Computed values

compound	symmetry	system	functional	remark	log10 of the diffusivity in m²/s (100 °C)	log10 of the diffusivity in m²/s (400 °C)	log10 of the diffusivity in m²/s (800 °C)	activation energy of diffusion (Arrhenius slope at 400 °C) [eV]	log10 of the diffusion prefactor D0 in m²/s (400 °C)
dinickel silicide (Ni2Si)	Pnma	phosphorus interstitial migration, resting configuration: P substituting for Si, displaced Si atom pushed off its site, minimum-diffusivity direction [100]	RPBE + harmonic transition-state theory on rescaled r2SCAN geometries and vibrations	not checked against measurements; the lowest interstitial has a host atom off its site, which may take a high barrier to reach; in the undisturbed crystal it would dissolve less, bind to vacancies more strongly and perhaps move faster; the small cell strains the saddle, raising its energy; most of the impurity would be trapped at vacancies, so a measured diffusivity would be lower; reaching this path from the most stable site may cost more	-16.1	-11.9	-10.0	0.69	-6.7
TaSi2	P6222	H migration by the interstitial mechanism, no tunneling, in the fastest direction, along [001]	RPBE + harmonic transition-state theory on rescaled r2SCAN geometries and vibrations	not checked against measurements	-12.2	-9.3	-7.9	0.50	-5.6